compound  space group  system  functional  remark  result
LaRbSiC4N8  I-4  neutral vacancy on the nitrogen sublattice (2-fold site), 30-atom host supercell, chemical potentials taken from the elemental phases  DFT (LDA)  doubtful: it includes the strain energy of another functional's geometry  ΔE_f 4.0 eV
InGa4AsSb4  Cm  (010) surface, 6.5 Å film  DFT (PBEsol)  -  calculated band gap E_g 0.0 eV
InPt6Co  Pmmm  -  DFT (PBEsol)  -  mean density of states in a window of roughly ±0.4 eV centred on E_F 0.997 states/eV per atom; maximum spin magnetic moment on a single atom 2.141 μB
ZrMnPt2  I4/mmm  (100) surface, 8.0 Å film  hybrid DFT (HSE06)  -  calculated band gap E_g 0.0 eV
Ba2GaSnAs  P21/m  (100) surface, 15.0 Å film  DFT (LDA)  -  vacuum work function 2.6 eV
Ag3CsSe2  C2/m  neutral vacancy on the silver sublattice (next to 7 Ag and 3 Se), 36-atom host supercell, chemical potentials taken from the elemental phases  DFT (r2SCAN)  -  ΔE_f 0.7 eV
La3CSb  P63/mmc  (10-10) surface, 12.1 Å film  DFT (PBEsol)  -  vacuum work function 3.1 eV
(110)-oriented B2PAs surface  I-42d  d_slab = 6.6 Å  DFT (PBEsol)  -  E_surf 1.9 J/m2
Zr3HfSe8  R-3m  two-dimensional crystal, 1L nanosheet  rVV10  -  cleavage energy 0.3 J/m2
(11-20)-oriented SnTiScN surface  P6_3mc  d_slab = 7.9 Å  GAM  -  mean density of states in a window of roughly ±0.2 eV centred on E_F 0.627 states/eV per atom
Ru2RhCo2Al5  Pm  -  DFT (r2SCAN)  -  formation energy from the elements -0.8 eV/atom
InLi2RbCl6  R-3  neutral vacancy on the chlorine sublattice, 30-atom host supercell, chemical potentials taken from the elemental phases  hybrid DFT (HSE06)  -  ΔE_f 3.0 eV